Computed values

Task: estimate the GGA-PBE result for Ca2CuFe2P4 (space group Ibam).
Answer: lattice constant a 9.495 Å, lattice constant b 11.30 Å and lattice constant c 5.425 Å